## monoclinic NiP₂S₆ in C2, at 300 K
r2SCAN+rVV10 results
lattice thermal conductivity (κl) along [100]: 12 W m-1 K-1
LTC along the b-axis: 11 W m-1 K-1
lattice thermal conductivity along the c axis: 3.2 W m-1 K-1

## tetragonal Mg₅Te₄S in I4̄m2, at 300 K
r2SCAN+rVV10 results
lattice thermal conductivity (κl) along [100]: 8.6 W m-1 K-1
LTC along the b-axis: 8.6 W m-1 K-1
lattice thermal conductivity along the c axis: 5.6 W m-1 K-1